DFT results

* HfVSe4 [P21/m], sheet, thickness of 2 layers: rVV10 cleavage energy 0.44 J/m2
* YScCu2O4 [P-3m1], Zn at the Cu position (Zn_Cu), on 1 of 8 sublattice sites: PBEsol substitution energy 0.83 eV